Simulation summary

At the r²SCAN level, Na2MgSiO4 [Pc] shows a magnetic moment of 0.00 μB per atom.
According to r2SCAN+rVV10, B1 lanthanum monotelluride has a magnetic moment of 0.00 μB per atom.
At the HSE06+D3 level, ZnAlAsSe [R3m] shows a magnetic moment of 0.00 μB per atom.
According to HSE06, Ca2SnO4 [Cmce] has a magnetic moment of 0.00 μB per atom.
At the r2SCAN+rVV10 level, Y2CuGe3 [Fmmm] shows a magnetic moment of 0.00 μB per atom.
At the r2SCAN+rVV10 level, Co4InAs3 [P-6m2] shows a magnetic moment of 0.00 μB per atom.
At the r²SCAN level, Sr2Ti2As2OF2 [I4/mmm] shows a magnetic moment of 0.00 μB per atom.
According to PBEsol, Hf4N3 [R3m] (remark: the magnetic order is undecided) has a magnetic moment of 0.09 μB per atom.
According to r2SCAN+rVV10, Sc3MgAu4 [R-3m] has a magnetic moment of 0.00 μB per atom.
At the r²SCAN level, Dy2MgTiO6 [P21/c] (remark: 4f moments left out) shows a magnetic moment of 0.00 μB per atom.
At the r²SCAN level, RuTaO4 [Cmmm] (remark: the magnetic order is undecided) shows a magnetic moment of 0.17 μB per atom.
According to PBEsol, Sc10As3Te3 [P-62m] has a magnetic moment of 0.00 μB per atom.